First-principles data

Compound & Symmetry & Method & Remark & E_f [eV atom⁻¹] \\
\hline
BrFTl2 & R-3m & MS2 & doubtful: it includes the strain energy of another functional's geometry & -1.1 \\
Hf-Ti-Nb-Sn compound HfTiNbSn & P4mm & RPA@r²SCAN & - & -0.3 \\
HfTa3Nb2C6 & P3m1 & DFT-PBEsol & - & -0.7 \\
Ti-Co compound Ti2Co & I4/mcm & DFT-PBEsol & - & -0.3 \\